DFT results

formula & symmetry & system & theory & remark & result \\
\hline
a-InGaZnO (In:Ga:Zn = 5:1:3) & - & mean spectrum of 8 random O atoms, undefected host, quenched structure no. 4, broadening width 1 eV, energies corrected to reproduce the experimental peak in ZnO & r²SCAN with half a core hole & not checked against measurements; a learned potential made the glass & maximum cross-section σ_max of the 1st of 2 O K-edge absorption peaks 0.96 Mb; O K-edge XAS intensity at the top of peak 2 of 2 (as a cross section) 0.94 Mb \\
amorphous InGaZnO4 (cooled at 270 K/ps) & - & O atom (bonded to 2 In and 2 Zn; 3.14 Å from the defect) at an O vacancy holding two H (charge +2; as one H on metal and a hydroxyl; the missing O was bonded to 3 Zn; nearest metals Zn at 1.8 Å, Zn at 2.2 Å, Zn at 2.5 Å, Zn at 3.2 Å and In at 3.7 Å) & r²SCAN & not checked against measurements; a learned potential made the glass; without the cell's charged background, about 0.2 eV higher per unit of positive charge; with the core hole its sign may differ & O 1s binding energy shift in the initial-state approximation, relative to the O mean in the pristine film 0.18 eV; ΔE_B(O 1s, initial state) with respect to the same site in the defect-free cell 0.00 eV \\
a-SiO2 surface, OH coverage 4.1 nm⁻² & - & reaction O-H* + BCl3 → O-BCl2* + HCl (first ligand exchange), 1.45 nm² simulation cell & RPBE//r²SCAN+rVV10 & not checked against measurements; one patch of a glass that a learned potential made & adsorption energy before reaction (negative if bound) 0.06 eV; energy of reaction between isolated reactants and isolated products -0.20 eV; reaction energy at the most stable site found, from separated reactants to separated products -0.26 eV; energy of the adsorbed products relative to the separated reactants, before desorption -0.17 eV; E_des (product) -0.03 eV \\
EtNH2 adsorbed on Si(100)-(2×1), with one OH and one H on each dimer, and every OH on the same side of the row & - & coverage 0.85 per nm², intact & r²SCAN+rVV10 & - & surface deformation energy 0.21 eV; adsorbate distortion energy 0.00 eV; ΔE_int of the deformed adsorbate and slab -1.06 eV; ΔE_c,nl on adsorption (nonlocal dispersion term) -0.19 eV \\
unfunctionalized a-HfO2 & - & reaction MoO2Cl2 → MoO2Cl* + Cl* (dissociative adsorption), computational cell spanning 1.19 nm^2 & r²SCAN+rVV10 & one patch of a glass that a learned potential made & top of the slab's occupied states referenced to vacuum before the step -7.09 eV; E_LUMO − E_vac of the slab before reaction -2.84 eV; change in the cell's outward dipole (with the products adsorbed, from the surface before the step) -0.12 e Å \\
W(110)/a-HfO2/W(110) (+6.2 O/nm²) & - & Hf atom (bonded to 7 O at 2.05 to 2.35 Å; 3.1 Å into the amorphous HfO2 from the electrode's outer plane) in a stack & LAK ΔSCF on r²SCAN geometries & atoms' shifts narrowly missed their lab check; one small model of the interface; the stack has a lower, rebuilt form; a final state screened by an electron from the metal, up to 1 eV under the poorly screened one; the oxide's binding energies are probably too high & Hf 4f XPS binding energy difference (solid vs. Fermi level minus gas-phase HfF4 vs. vacuum level) -8.40 eV \\
HCOO on Ru(0001) at an initial Cp coverage of 1.9 nm⁻² & - & periodic surface cell of 1.59 square nanometres & rev-vdW-DF2 & this method missed its lab check on clean surfaces; the clean surface's cell may differ in width & change in adsorption energy relative to the clean surface (positive = weaker binding) -0.24 eV \\
C & Fd-3m & interstitial H, charge -1, no free-carrier scattering, 1e20 defects/cm³ & r²SCAN + T-matrix and Boltzmann transport & this method missed its lab check on dopants that give free carriers & lattice contribution to the thermal conductivity at 200 K 2160 W/m·K; lattice contribution to the thermal conductivity at 400 K 811 W/m·K; lattice contribution to the thermal conductivity at 600 K 606 W/m·K \\
unimolecular decomposition of CoF(CO)(g) to Co(CO)(g) and F(g) & - & - & r²SCAN-D4//ωB97X-D3(BJ) & not checked against measurements & dissociation energy at 0 K 5.57 eV \\
aqueous cleavage of the Si-N bond of Si(NH2)2F-NHSiH3 (a cluster model of silicon nitride) by acetic acid & - & with 3 extra explicit water molecules and 1 M etchant, via an associative route & ωB97M-V/C-PCM//B3LYP-D4 & this method missed its lab check & Gibbs free energy of TS4 (Si–O bond formation) relative to the separated reactants at 25 °C -1.0 kJ/mol; Gibbs free energy of the fourth intermediate (adduct) relative to the separated reactants at 25 °C -28.6 kJ/mol; free energy of intermediate 5 (adduct) at 25 °C with respect to the separated reactants 7.0 kJ/mol; Gibbs energy of the sixth transition state relative to the separated reactants (H transfer, 25 °C) 8.6 kJ/mol; free energy of the sixth intermediate, an adduct, with respect to the isolated reactants at 25 °C 1.2 kJ/mol; Gibbs energy of the seventh transition state relative to the separated reactants (Si-N breaks, 25 °C) 13.4 kJ/mol \\
interstitial carbon in the asymmetric Σ17 (1 -5 5)/(-7 -1 1) boundary with 61.9° misorientation in fluorite-structured CoSi2 & - & site 76 of 107, sorted from most to least stable with an ML potential, 0.99 solute atoms nm⁻² & PBEsol + Landauer transport & the same calculation in r2SCAN missed its lab check on pure metals' clean boundaries; may depend on the cell's size; may not be converged & RA_doped − RA_clean 0.080 fΩ m²; specific resistance 2.94 fΩ m²; mean electron reflection probability for incidence from the (1 -5 5) grain 70.3 %; mean electron reflection probability for incidence from the (-7 -1 1) grain 70.1 %; Landauer conductance per unit area 0.2392 ×10¹⁵ S/m² \\
an N vacancy near the interface of SiO2 on Si3N4 & - & 5.0 Å into the amorphous Si3N4 from interface 2, at a site bonded to 3 Si & HSE06 & one site in one model; shallow levels aren't counted & equilibrium trap charge state with E_F at E_v of a-Si3N4 1 e; q at E_F = E_CBM of amorphous Si3N4 -2 e \\
HCOOH* dissociation to COOH* + H* on O/Mo(110) with 10.7 O atoms/nm² & - & periodic surface cell of 1.12 square nanometres & r²SCAN+rVV10//rev-vdW-DF2 & not checked against measurements; the layer rearranges into a lower form than its reference; the layer has a lower arrangement that the search missed & ΔE_rxn (species adsorbed separately) -0.76 eV \\
rhodium & Fm-3m & Rh-site Cr impurity at the 60° dislocation (b = 1/2⟨110⟩), 1/2⟨110⟩(111) slip system, dislocation line along ⟨110⟩, one defect every 8.0 Å along the dislocation & PBEsol & - & d_NN(Cr) at the dislocation core 2.53 Å; q_Löwdin(Cr) at the dislocation core 0.37 e; separation between the most favourable binding site and the centre of the dislocation core 3.8 Å; excess Voronoi cell volume at its preferred segregation site in the solute-free core -3.1 % \\
bare W(110) & - & reaction Hf(OtBu)4 → C16H35HfO4* + H* (by C-H scission; Hf(OtBu)4 = tetrakis(tert-butoxo)hafnium) at a full inhibitor layer of butanethiol (bound by BuSH → C4H9* + S* + ½ H2; 2.7 per nm²), 1.48 nm² cell & optB88-vdW//r²SCAN+rVV10 & not checked against measurements; an unconfirmed saddle; the inhibitors move aside, over an unknown barrier & E_TS relative to the separated reactants 0.48 eV; surface reaction barrier starting from the adsorbed state 1.77 eV; ΔE‡ shift of the TS level by the inhibitor (inhibited − uninhibited, best site on each) 2.84 eV \\
a-InGaZnO (In:Ga:Zn = 1:4:1) & - & O atom (bonded to 3 Ga; 2.43 Å from the defect) at interstitial H (charge -1; as H on metal; nearest metals Zn at 1.6 Å, Ga at 1.8 Å, Ga at 2.7 Å, Ga at 3.4 Å and Ga at 3.4 Å) & LAK on r²SCAN geometries & such values missed their lab check; a learned potential made the glass; usually not the lowest form at this charge & ¹⁷O quadrupole coupling constant (C_Q) 5.21 MHz \\
bare Au(111) & - & ordered monolayer of the phosphonic acid C12H27O3P (R-PO(OH)2 → RPO3* + H2, R = dodecyl), 3.43 molecules per nm², 1 per cell & rev-vdW-DF2 & this kind of calculation missed its lab check; without the herringbone reconstruction & ML thickness (top atom of uncoated substrate to top atom of film, leaving out H) 13.1 Å \\
surface reaction AlH2(CH2CHCH2)_ads → AlH(CH2CHCH2)_ads + H_ads on IrAl(110), Al/Ir termination & - & - & harmonic transition-state theory on RPBE//rev-vdW-DF2 & a bond is so stretched that an adsorbate may be little more than its pieces & 200 °C forward rate constant, log10(k/s⁻¹) 10.2; 300 °C forward rate constant, log10(k/s⁻¹) 10.5; 400 °C forward rate constant, log10(k/s⁻¹) 10.8 \\
the aqueous cleavage of the Si-H bond of Si(SiH3)(PH2)(OH)-H (a cluster model of silicon with phosphorus) by HF2⁻ & - & 3 further explicit waters, etchant at 1 mol/L, associative path & ωB97M-V/SMD//B3LYP-D4 & this method missed its lab check & ΔG‡ component at 25 °C from the electronic energy in vacuum -70.5 kJ/mol; implicit-solvent correction to the activation free energy at 25 °C 72.3 kJ/mol; ΔZPE‡ at 25 °C 3.3 kJ/mol; thermal enthalpy term ΔH‡_therm of the Gibbs energy of activation at 25 °C -0.3 kJ/mol; entropy correction (-TΔS) to the Gibbs activation energy at 25 °C 52.2 kJ/mol \\
gaseous SnH2(NMe2)2⁻ & - & doublet, anion of: bis(dimethylamido)dihydridotin & ωB97X-D3(BJ) & the ion is at best metastable & shortest center-to-ligand Sn-H distance 1.768 Å; longest Sn–H distance from the central atom to a ligand 1.857 Å; shortest center-to-ligand Sn-N distance 2.095 Å; longest Sn–N distance from the central atom to a ligand 2.203 Å; H–Sn–H angle 98 degrees; minimum H-Sn-N angle 91 degrees \\
rutile TiO2 with 1 Y for Ti and 1 interstitial H in 16 formula units & - & lowest arrangement found, stress-free, space group P1, the ideal rutile cell's axes a ≤ b & r²SCAN+rVV10 & this method missed its lab check; the rutile cell can't hold a distortion that may lower it; the cell is polar, so this may be a frozen ferroelectric's response; undoped rutile TiO2 comes out much too soft & soft phonon frequency for polarization along a 42 cm⁻¹; soft-mode wavenumber along b 49 cm⁻¹; wavenumber of the soft transverse optical phonon polarised along c 54 cm⁻¹; Δε_soft/ε_ion along a 0.26; ratio of the soft-mode dielectric strength to the ionic permittivity along b 0.43; soft-mode share of the c-axis lattice permittivity 0.11 \\
wurtzite GaN & P63mc & vacancy of Ga next to interstitial F, charge +1, spin 3/2, about C3v symmetry, nucleus: Ga with 4 N at 1.94 to 1.98 Å, 4.94 Å from the atom with the most spin & HSE06 & a state with opposed spins is lower; the ground state is unsure; the isotropic part lacks core polarization & ⁶⁹Ga A-tensor eigenvalue of least magnitude -2.21 MHz; intermediate-magnitude principal value of the ⁶⁹Ga hyperfine tensor -3.21 MHz; ⁶⁹Ga principal hyperfine coupling constant (largest in magnitude) -3.21 MHz \\
reactant complex for HfCl4 + cyclo[OSiH2OSiH2OSiH2] → Hf(OSiH2OSiH2OSiH2Cl)Cl3 in the gas phase & - & singlet; second reactant: a molecular model of a siloxane ring of three Si; surface modeled: silica & ωB97X-D3(BJ) & - & length of the Hf–Cl bond that is cleaved in the reaction 2.35 Å; Mayer bond order for the hafnium–chlorine bond that undergoes cleavage in the reaction 1.04; length of the Si–O bond that is cleaved in the reaction 1.70 Å; Mayer bond order for the silicon–oxygen bond that undergoes cleavage in the reaction 0.88; Hf-O bond distance (bond that forms during the reaction) 2.34 Å; MBO(Hf–O) for the bond formed during the reaction 0.28 \\
S-covered Cu(110) at a coverage of 2.8 S atoms/nm², starting from the clean surface & - & in-plane supercell area: 0.72 nm2 & r²SCAN+rVV10 & this method missed its lab check on level shifts & work function 4.94 eV; ΔWF vs. unmodified surface 0.39 eV \\
pristine C54-TiSi2(001) & - & reaction Hf(NMe2)4 → Hf(NMe2)3* + NMe2* (Hf(NMe2)4 = tetrakis(dimethylamido)hafnium) at a full inhibitor layer of bis(dimethylamino)dimethylsilane (bound by SiMe2(NMe2)2 → SiC4H12N* + C2H6N*; 1.3 per nm²), less one molecule per cell,, 1.57 nm² periodic slab model & rev-vdW-DF2//r²SCAN+rVV10 & not checked against measurements; the slab has a lower form & E_TS relative to the separated reactants -2.42 eV; surface reaction barrier starting from the adsorbed state 0.49 eV; ΔE‡ shift of the TS level by the inhibitor (inhibited − uninhibited, best site on each) 0.19 eV; reaction energy from the separated reactants to the adsorbed products -2.77 eV \\
isolated Pt adatom on clean β-Si3N4(0001) & - & - & transition-state theory on r²SCAN+rVV10 & this method missed its lab check on barriers; the surface is metastable, as it has a lower form & adatom hop rate per path along the easy diffusion direction at 25 °C 7.3e-27 s⁻¹; adatom hop rate per path along the easy diffusion direction at 100 °C 4.4e-19 s⁻¹; adatom hop rate per path along the easy diffusion direction at 250 °C 3.2e-10 s⁻¹; adatom hop rate per path along the easy diffusion direction at 400 °C 2.7e-05 s⁻¹ \\
amorphous oxide of In and Ga in the atomic ratio 1:1 & - & In atom (bonded to 6 O; 3.52 Å from the defect) at an O vacancy holding two H (charge +2; as one H on metal and a hydroxyl; the missing O was bonded to 1 In and 2 Ga; nearest metals Ga at 1.6 Å, In at 2.1 Å, Ga at 2.7 Å, Ga at 3.0 Å and In at 3.2 Å) & HSE06 on r²SCAN geometries & such values missed their lab check, which had only other elements; a learned potential made the glass & C_Q(¹¹⁵In) -271 MHz \\
the third transition state in the aqueous cleavage of the Ge-O bond of Ge(OH)3-OSi(OH)3 (a cluster model of SiGe's oxide) by HCl & - & 3 further explicit waters, etchant at 1 mol/L, its parts already together, associative path; at this point: Ge-O breaks & ωB97M-V/SMD//B3LYP-D4 & - & Ge–O(leaving group) Wiberg bond index 0.15; intrinsic atomic orbital (IAO) charge on the Ge center 1.61 e; IAO partial charge of the leaving oxygen atom -0.89 e \\
gas-phase reaction Ge(acac)2 + H2O → Ge(OH)(acac) + Hacac & - & acac: acetylacetonato & transition-state theory on CCSD(T)//ωB97M-V & not checked against measurements; the barrier from the reactants' complex may be much higher & log10 of the reaction frequency per molecule (s⁻¹) in 100 Pa of co-reactant at 200 °C -1.9; log10 of the reaction frequency per molecule (s⁻¹) in 100 Pa of co-reactant at 300 °C -1.1; log10 of the reaction frequency per molecule (s⁻¹) in 100 Pa of co-reactant at 400 °C -0.5 \\
electron-induced dipolar dissociation of gaseous MoOF4 into O⁻ and MoF4⁺ & - & - & ωB97M-V//ωB97X-D3(BJ) & not checked against measurements; unsure, as CCSD(T) disagrees & E_th (thermochemical, 0 K) 13.66 eV \\
non-defect Hf-O bond near the interface of a-InGa3Zn2O8 covered by a-HfO2 & - & 3.0 Å into the amorphous HfO2 from interface 1, total charge 0, reaction: among the atoms of Hf-O + HF, a step that breaks O-Hf, O-H, O-Hf, O-Hf, Hf-O, Hf-O and Hf-F and forms Zn-O, O-Hf, O-Hf, O-Hf, O-Hf, O-Hf, O-H, Hf-F, Hf-O, Hf-F and Hf-O & r²SCAN+rVV10 + transition-state theory with a kT/h prefactor & one path at one site in one model; a more direct path may be much lower; may include a change elsewhere in the stack; more than one step, with one saddle converged; not checked against measurements & log10 of the ZPE-corrected forward rate constant in s⁻¹ at 125 °C -0.3; log10 of the ZPE-corrected forward rate constant in s⁻¹ at 400 °C 5.3; log10(k_rev/s⁻¹) with zero-point energy correction at 125 °C -0.1; log10(k_rev/s⁻¹) with zero-point energy correction at 400 °C 5.4 \\
the gas-phase ligand exchange TiBr4 + SiH2Cl2 → TiHBr3 + SiHBrCl2 & - & - & transition-state theory with Eckart tunneling on r²SCAN-D4//ωB97X-D3(BJ) & not checked against measurements; part of the path wasn't followed, so the barrier may be higher & log10 k at 100 °C (high-pressure limit, k in cm³ molecule⁻¹ s⁻¹) -29.6; log10 k at 200 °C (high-pressure limit, k in cm³ molecule⁻¹ s⁻¹) -26.5; log10 k at 300 °C (high-pressure limit, k in cm³ molecule⁻¹ s⁻¹) -24.4; log10 k at 400 °C (high-pressure limit, k in cm³ molecule⁻¹ s⁻¹) -22.9 \\